Crystal & System & Method & Remark & Result \\
\hline
breaking of the Zr-O bond in a cluster model of ZrO₂, Zr(OH)₃-OZr(OH)₃, on reaction with HF in the aqueous phase & microsolvated by 4 extra waters, 1 mol/L etchant, metal binds the entering ligand first & PBE0-D3(BJ)/SMD//B3LYP-D4 & this method missed its lab check; includes the metal's uptake of water; the metal may hold too few waters; forms with a further bridge, which can be much lower, were left out & Gibbs free energy of the reactant complex relative to the separated reactants at 25 °C -61.2 kJ/mol; activation free energy from the separated reactants to the first transition state (Zr–F bond formation) at 25 °C -39.7 kJ/mol; Gibbs energy change at 25 °C from the separated reactants to the first intermediate (bond uncleaved, metal bearing a new group other than water) -96.3 kJ/mol; relative Gibbs energy of TS2 (2 H transfers, 25 °C, separated reactants = 0) -72.2 kJ/mol; Gibbs energy of the 2nd intermediate with respect to the infinitely separated reactants at 25 °C (bond retained, new group other than water coordinated to the metal) -105.6 kJ/mol; relative free energy of TS3 (2 H transfers, 25 °C, isolated reactants = 0) -58.8 kJ/mol \\
hydrolytic cleavage of the aluminum–phosphorus bond of the AlP model compound AlCl₂(H₂O)-PH₂ by H2O in an aqueous medium & model with 3 extra explicit waters, bond hydrolysis in pure water & DLPNO-CCSD(T)/CBS//B3LYP-D4 plus ωB97M-V/SMD solvation & this method missed its lab check; includes the metal's uptake of water; the metal may hold too few waters & Gibbs free energy of the reactant complex relative to the separated reactants at 25 °C -5.7 kJ/mol; Gibbs free energy of the first transition state (H transfer) relative to the separated reactants at 25 °C 33.8 kJ/mol; free-energy change at 25 °C from the separated reactants to the intermediate with the bond unbroken and no new group besides water on the metal -54.2 kJ/mol; ΔG(isolated reactants → transition state 2) for cleavage of the Al–P bond at 25 °C -55.3 kJ/mol; G(product complex) − G(separated reactants) at 25 °C -85.2 kJ/mol \\
the aqueous cleavage of the Si-O bond of Si(OH)3-OGe(OH)3 (a cluster model of SiGe's oxide) by H2PO4⁻ & 3 further explicit waters, etchant at 1 mol/L, associative path & LC-ωPBE-D3(BJ)/SMD//B3LYP-D4 & this method missed its lab check & Gibbs free energy of the reactant complex relative to the separated reactants at 25 °C -10.1 kJ/mol; activation free energy from the separated reactants to the first transition state (Si–O bond formation) at 25 °C 26.5 kJ/mol; ΔG of the adduct intermediate with respect to the separate reactants at 25 °C 18.6 kJ/mol; ΔG(TS2, Si–O cleavage + 2 H transfers) vs. separated reactants at 25 °C 50.0 kJ/mol; G(product complex) − G(separated reactants) at 25 °C -1.8 kJ/mol \\
HF₂⁻ attack on a Si(OH)₃-OSi(OH)₂F cluster representing SiO₂ with Si–O bond rupture in aqueous medium & with 3 extra explicit water molecules and 1 M etchant, via an associative route & PBE0-D3(BJ)/SMD//B3LYP-D4 & this method missed its lab check & Gibbs free energy of the reactant complex relative to the separated reactants at 25 °C -13.5 kJ/mol; activation free energy from the separated reactants to the first transition state (Si–F bond formation) at 25 °C 42.0 kJ/mol; ΔG of the adduct intermediate with respect to the separate reactants at 25 °C 13.0 kJ/mol; Gibbs free energy of TS2 (Si–O bond cleavage with H transfer) relative to the separated reactants at 25 °C 27.9 kJ/mol; G(product complex) − G(separated reactants) at 25 °C -7.1 kJ/mol \\